[r²SCAN] FeScF6 (space group Fm-3m, #225): density = 2.91 g/cm³, energy above competing phases = 17 meV/atom, cohesive energy = 5.17 eV/atom
[r²SCAN] dibarium ferrite (space group Imma, #74): computed least direct gap = 1.54 eV
[r2SCANh] MgCd3B4O10 (space group P1): volume = 10.7 Å³ per atom
[r²SCAN] Y2Mg3N4 (space group P3m1, #156): net moment = 0.00 μB per atom
[r²SCAN] Ba2(BO3)(NO3) (space group Pmmn, #59): net moment = 0.00 μB per atom
[r²SCAN] LaSbTe (space group P4/nmm): volume = 31.6 Å³ per atom
[r²SCAN] Na8Sr3MgNi4F24 (space group P1, #1): density = 3.83 g/cm³, energy above competing phases = 33 meV/atom, cohesive energy = 4.48 eV/atom
[r2SCAN+U] Cs2CrBr4 (space group I4/mmm): volume = 44.0 Å³ per atom
[r2SCAN+U] Li3V2O5 (space group P-1, #2): largest atomic moment = 1.40 μB, magnetisation = 0.00 T, lead of parallel spins over the best other order = -20 meV per magnetic atom
[r2SCAN+U] Cs2VBr6 (space group I4/mmm, #139) (remark: the magnetic order is undecided): largest atomic moment = 1.09 μB, magnetisation = 0.04 T, lead of parallel spins over the best other order = 0.0 meV per magnetic atom
[r²SCAN] FePd2Au (space group P4/mmm, #123): energy of formation = -0.14 eV per atom
[r2SCAN+rVV10] CsLi3Hg2S4 (space group I-4m2, #119): volume = 22.5 Å³ per atom
[r²SCAN] BaV3Sb5 (space group Cmmm, #65): computed band gap = 0.00 eV
[r²SCAN] NaCuFeF6 (space group C2): largest atomic moment = 3.96 μB, magnetisation = 0.40 T
[r²SCAN] W3ReB4 (space group Pmm2): net moment = 0.00 μB per atom
[GGA-PBE] V5B4S4 (space group P2/m): volume = 11.6 Å³ per atom